First-principles data

| Formula | Symmetry | Method | Volume per atom [Å³ per atom] |
|---|---|---|---|
| Ag2ZnSiS2TeSe | Cm | rev-vdW-DF2 | 24 |